rev-vdW-DF2 predicts that the reaction SiH$_{2}$I$_{2}$* → SiH$_{2}$I* + I* on Ni-terminated δ-Ni$_{2}$Si(100) (axes b < a < c) precovered with 13.4 Si per nm² (1.05 nm² surface supercell) (remark: the surface itself rearranges; the saddle is mainly another motion than the bond's breaking) has a TS Si···I distance (bond cleavage) of 2.59 angstrom, a TS imaginary mode frequency with a frozen slab (absolute value) of 19 cm^-1, a net charge on the adsorbate at the saddle point (Bader partitioning) of -0.18 e and an E$_{ZPE}$(TS) − E$_{ZPE}$(IS) of -0.04 eV.